First-principles data

Task: estimate the r2SCAN+rVV10 result for tetragonal LaAu$_6$Si$_2$ in P4/mmm, tetragonal.
Answer: volume 18.4 Å³/atom